Calculated properties

orthorhombic AuTe2Cl in Cmcm, orthorhombic by r2SCAN + SOC (remark: The undoped crystal's own electrons and holes change the coefficient by 10 μV/K or more up to 10²⁰ per cm³ at 300 K, up to 10²⁰ at 600 K and up to 10²⁰ at 900 K, and the second set's often at heavier doping and lower temperature too. Those values, of which some even have their sign reversed, hang on the overlap, and on giving electrons and holes the same relaxation time. r2SCAN can close a real gap. HSE06 gives these bands no gap) => σa/τ (undoped, 300 K) 54 ×10¹⁸ per Ω m s, σa/τ (undoped, 600 K) 58 ×10¹⁸ per Ω m s, σa/τ (undoped, 900 K) 65 ×10¹⁸ per Ω m s, σb/τ (undoped, 300 K) 0.88 ×10¹⁸ per Ω m s, σb/τ (undoped, 600 K) 1.1 ×10¹⁸ per Ω m s, σb/τ (undoped, 900 K) 1.3 ×10¹⁸ per Ω m s
hexagonal Zr5ZnSb3 in P6_3/mcm, hexagonal by r2SCAN => superconducting critical temperature Tc at μ* = 0.10 0.00 K, superconducting critical temperature Tc at μ* = 0.16 0.00 K